Calculated properties

Calculations on the saddle point for N migration into the Al-terminated (110) surface of Al3Ti (N coverage 5.7 nm⁻² (4 per cell), least strongly bound atom between its lowest-energy surface and subsurface (depth ≤ 2.15 Å) sites, others stay on the surface) with rev-vdW-DF2 yield a vibrational frequency of N in the fixed host (lower of two modes across the path) of 597 cm⁻¹ and a vibrational frequency of N in the fixed host (higher of two modes across the path) of 687 cm⁻¹.